[G0W0 with spin-orbit coupling] tetragonal ZrO2: calculated VBM–CBM gap = 6.06 eV [lab value: band gap 5.8 eV (tetragonal)]
[r²SCAN+U] orthorhombic SrMn2O3 in Cmc21: calculated VBM–CBM gap = 1.66 eV
[DFT-HSE06] tetragonal AlSbO4 in I41md: calculated VBM–CBM gap = 3.57 eV
[DFT-r2SCAN] orthorhombic Be2GeO4 in Pmn21: calculated VBM–CBM gap = 4.91 eV
[DFT-r2SCAN] tetragonal LiMgCoNiGe2 in P4mm: calculated VBM–CBM gap = 0.00 eV
[r²SCAN+D4] orthorhombic Pt2Ag5H4 in Cmmm: calculated VBM–CBM gap = 0.00 eV
[DD-r²SCANH with spin-orbit coupling] trigonal WAsS2 in P3: calculated VBM–CBM gap = 1.28 eV
[DFT-HSE06] tetragonal CuGaGe2P4 in I-4: calculated VBM–CBM gap = 1.39 eV
[DFT-HSE06] trigonal KGaAl2SnP4 in P3m1: calculated VBM–CBM gap = 1.48 eV
[HSEsol] rhombohedral HgSn2Se3 in R3m: calculated VBM–CBM gap = 0.42 eV
[r²SCAN+D3] rhombohedral Li2H in R-3m: calculated VBM–CBM gap = 0.00 eV
[DFT-HSE06] rhombohedral Sc2(CN2)3 in R-3c: calculated VBM–CBM gap = 4.71 eV
[DD-RSH-CAM with spin-orbit coupling] rhombohedral Sr3HgHf2Zr2O12 in R-3: calculated VBM–CBM gap = 4.55 eV
[DFT-HSE06] rhombohedral K2SrCr2O8 in R-3m: calculated VBM–CBM gap = 4.27 eV
[DFT-r2SCAN] wurtzite ZnO in P63mc: calculated VBM–CBM gap = 1.24 eV [lab value: band gap 3.4 eV (wurtzite, 300 K)]
[DFT-HSE06] trigonal YCuZnAsP in P3m1: calculated VBM–CBM gap = 0.42 eV